Within PBEsol, hexagonal C40 titanium disilicide is found to have a DOS near E_F (about ±0.2 eV) of 0.419 states/eV per atom. Within PBE, WC-type niobium(III) nitride [P-6m2, #187] (+2.4% (10-10) biaxial strain) is found to have a DOS near E_F (about ±0.2 eV) of 0.090 states/eV per atom.